DFT results

Formula	Symmetry	Case	Theory	Remark	Result
PtAl2	Fm-3m	Al on Pt's site paired with one Pt vacancy	RPBE + transition-state theory with r²SCAN vibrations	the same calculation in r2SCAN missed its lab check on diffusion in compounds; a lower path may exist	log10 of the defect diffusion coefficient in cm²/s at 300 °C -20.8
amorphous InGaZnO4 of low density (5.24 g/cm³)	-	O atom (bonded to 1 In and 3 Zn; 3.10 Å from the defect) at an O vacancy holding one H (charge -1; as H on metal; the missing O was bonded to 1 Ga and 2 Zn; nearest metals Zn at 1.6 Å, Ga at 1.7 Å, Zn at 2.1 Å, Zn at 2.8 Å and Zn at 3.7 Å)	HSE06 on r²SCAN geometries	such values missed their lab check; a learned potential made the glass; it may ionize in a larger cell; metals trap two of the electrons, and in HSE06 such forms are almost never as stable as charge +1	¹⁷O QCC (C_Q) 1.86 MHz
fully strained In₀.₅Al₀.₅As epilayer on In₀.₅Ga₀.₅As(001)	-	As atom (bonded to 2 Ga at 2.49 Å and 2 In at 2.62 Å; 9.5 Å into the In0.5Ga0.5As from the interface) in a stack	r²SCAN ΔSCF on HSE06 geometries	atoms' shifts narrowly missed their lab check; one small model of the interface; the alloy is an ordered stand-in	As 3d XPS peak shift toward higher binding energy from the average position inside the In₀.₅Ga₀.₅As 0.00 eV
(101̄4) surface of FeCl₂	-	reaction Fe* + Cl* + H2(g) → FeH* + HCl(g) at a top Fe atom (originally bonded to 5 Cl), cell area 1.50 nm²	RPBE//r²SCAN+rVV10	not checked against measurements; a structure isn't fully relaxed; its electronic state is in doubt	reaction energy for uptake of the ligand 1.02 eV